Computed values

compound, system, theory, remark, mean cation Bader charge in cation layer 1 (counted from the polarization's positive face) [e], mean cation Bader charge in cation layer 2 (counted from the polarization's positive face) [e], mean cation Bader charge in cation layer 3 (counted from the polarization's positive face) [e], mean cation Bader charge in cation layer 4 (counted from the polarization's positive face) [e], mean cation Bader charge in cation layer 5 (counted from the polarization's positive face) [e], mean cation Bader charge in cation layer 6 (counted from the polarization's positive face) [e]
"free-standing HfO2 slab (parent phase: polar orthorhombic Pca21, orientation: (011), cation layers: 8)", "P ∥ c, F⁻(ads) on the P+ face and H⁺(ads) on the P− face, 1 of each per 37 Å² cell", r2SCAN+rVV10, not checked against measurements, 2.63, 2.64, 2.66, 2.66, 2.66, 2.66